First-principles data

At the transition-state theory on rev-vdW-DF2//r2SCAN+rVV10 level, the reaction Ru(EtCp)2 → C14H17Ru* + H* (by C-H scission, on the surface's metal atoms; Ru(EtCp)2 = bis(ethylcyclopentadienyl)ruthenium) at a full inhibitor layer of hexamethyldisilazane (bound by SiMe3(NHSiMe3) → Si2C6H18N* + ½ H2; 1.7 per nm²) on bare TiN(100) slab (1.78 nm² cell, gas at 10 Pa) (remark: not checked against measurements; assumes that the H is carried off; its electronic state is in doubt; with estimated vibrations) shows a log10 of the net rate per site in s⁻¹ at 150 °C, for this reaction in the absence of competing ones of -18.9, a log10 of the net rate per site in s⁻¹ at 250 °C, for this reaction in the absence of competing ones of -15.4 and a log10 of the net rate per site in s⁻¹ at 350 °C, for this reaction in the absence of competing ones of -13.1. According to transition-state theory on rev-vdW-DF2//r2SCAN+rVV10, the reaction [C5H7O2]* + Mo(NtBu)2(NMe2)2 → NMe2* + [C5H7O2]Mo(NtBu)2(NMe2) (Mo(NtBu)2(NMe2)2 = bis(tert-butylimido)bis(dimethylamido)molybdenum) at a full inhibitor layer of acetylacetone (enol) (bound by Hacac + OH* → C5H7O2* + H2O; 3.6 per nm²) on amorphous Al2O3 with 7.2 OH per 100 Å² of surface (1.11 nm² cell, gas at 10 Pa) (remark: not checked against measurements; a lower path may exist; crowded by its periodic images; from a constrained structure, not a true saddle; one patch of a glass that a learned potential made; the final products' energy is unknown; the slab has a lower form; with estimated vibrations) has a log10 of the net rate per site in s⁻¹ at 150 °C, for this reaction in the absence of competing ones of -73.6, a log10 of the net rate per site in s⁻¹ at 250 °C, for this reaction in the absence of competing ones of -60.7 and a log10 of the net rate per site in s⁻¹ at 350 °C, for this reaction in the absence of competing ones of -51.8. According to transition-state theory on HSE06-D3(BJ)//r2SCAN+rVV10, the reaction O-H* + Si2H6 → O-SiH2(SiH3)* + H2 on amorphous SiO2 with 4.1 OH per 100 Å² of surface (1.45 nm² cell, gas at 10 Pa) (remark: r2SCAN+rVV10 missed its lab check on sticking probabilities; one patch of a glass that a learned potential made; the slab has a lower form) has a log10 of the net rate per site in s⁻¹ at 150 °C, for this reaction in the absence of competing ones of -11.5, a log10 of the net rate per site in s⁻¹ at 250 °C, for this reaction in the absence of competing ones of -9.4, a log10 of the net rate per site in s⁻¹ at 350 °C, for this reaction in the absence of competing ones of -7.9 and a log10 of the net rate per site in s⁻¹ at 450 °C, for this reaction in the absence of competing ones of -6.9. According to transition-state theory on optB88-vdW//r2SCAN+rVV10, the reaction HfCl4 → HfCl3* + Cl* at a full inhibitor layer of butyl(dimethylamino)dimethylsilane (bound by SiMe2(nBu)(NMe2) → SiC8H20N* + ½ H2; 2.0 per nm²) on W(110) (clean surface) (1.48 nm² cell, gas at 10 Pa) (remark: not checked against measurements; from a constrained structure, not a true saddle; the inhibitors move aside, over an unknown barrier; the product can fall back, so it assumes a further step that takes 1 s; the top may be a constrained point on the way into the layer; with estimated vibrations) has a log10 of the net rate per site in s⁻¹ at 150 °C, for this reaction in the absence of competing ones of 1.8, a log10 of the net rate per site in s⁻¹ at 250 °C, for this reaction in the absence of competing ones of -1.2 and a log10 of the net rate per site in s⁻¹ at 350 °C, for this reaction in the absence of competing ones of -3.2. At the transition-state theory on r2SCAN+rVV10 level, the reaction Zr(NMe2)4 → Zr(NMe2)3* + NMe2* (Zr(NMe2)4 = tetrakis(dimethylamido)zirconium) on bare Co(0001) (0.84 nm² cell, gas at 10 Pa) (remark: this method missed its lab check on sticking probabilities; crowded by its periodic images; the product can fall back, so it assumes a further step that takes 1 s) shows a log10 of the net rate per site in s⁻¹ at 150 °C, for this reaction in the absence of competing ones of -1.3, a log10 of the net rate per site in s⁻¹ at 250 °C, for this reaction in the absence of competing ones of -1.0, a log10 of the net rate per site in s⁻¹ at 350 °C, for this reaction in the absence of competing ones of -0.8 and a log10 of the net rate per site in s⁻¹ at 450 °C, for this reaction in the absence of competing ones of -1.0. According to transition-state theory on optB88-vdW//r2SCAN+rVV10, the reaction Hf(OtBu)4 → Hf(OtBu)3* + OtBu* (Hf(OtBu)4 = tetrakis(tert-butoxo)hafnium) on amorphous Ta2O5 with 4.7 OH per 100 Å² of surface (1.27 nm² cell, gas at 10 Pa) (remark: r2SCAN+rVV10 missed its lab check on sticking probabilities; crowded by its periodic images; one patch of a glass that a learned potential made; the product can fall back, so it assumes a further step that takes 1 s; the slab has a lower form; with estimated vibrations) has a log10 of the net rate per site in s⁻¹ at 150 °C, for this reaction in the absence of competing ones of -4.9, a log10 of the net rate per site in s⁻¹ at 250 °C, for this reaction in the absence of competing ones of -4.5, a log10 of the net rate per site in s⁻¹ at 350 °C, for this reaction in the absence of competing ones of -4.2 and a log10 of the net rate per site in s⁻¹ at 450 °C, for this reaction in the absence of competing ones of -4.3. According to transition-state theory on HSE06-D3(BJ)//r2SCAN+rVV10, the reaction Mo(PhEt)2 → Mo(PhEt)* + PhEt (Mo(PhEt)2 = bis(ethylbenzene)molybdenum) at a full inhibitor layer of acetylacetone (enol) (bound by Hacac + NH2* → C5H7O2* + NH3; 3.4 per nm²) on a-Si3N4 with 4.3 NH2/nm² and 4.3 NH/nm² (1.16 nm² cell, gas at 10 Pa) (remark: not checked against measurements; from a constrained structure, not a true saddle; its edge-sharing tetrahedra may be unusually reactive; its electronic state is in doubt; one patch of a glass that a learned potential made; the final products' energy is unknown; the slab has a lower form; with estimated vibrations) has a log10 of the net rate per site in s⁻¹ at 150 °C, for this reaction in the absence of competing ones of -96.1, a log10 of the net rate per site in s⁻¹ at 250 °C, for this reaction in the absence of competing ones of -78.4 and a log10 of the net rate per site in s⁻¹ at 350 °C, for this reaction in the absence of competing ones of -66.4. At the transition-state theory on optB88-vdW//r2SCAN+rVV10 level, the reaction O-H* + HfCl4 → O-HfCl3* + HCl at a full inhibitor layer of acetic acid (bound by AcOH + OH* → C2H3O2* + H2O; 3.4 per nm²), less one molecule per cell, on amorphous WO3 with 4.1 OH/nm² (model of the native oxide on W) (1.46 nm² cell, gas at 10 Pa) (remark: not checked against measurements; a structure isn't fully relaxed; one patch of a glass that a learned potential made; other bonds change too; with estimated vibrations) shows a log10 of the net rate per site in s⁻¹ at 150 °C, for this reaction in the absence of competing ones of 3.0, a log10 of the net rate per site in s⁻¹ at 250 °C, for this reaction in the absence of competing ones of 4.0 and a log10 of the net rate per site in s⁻¹ at 350 °C, for this reaction in the absence of competing ones of 3.8.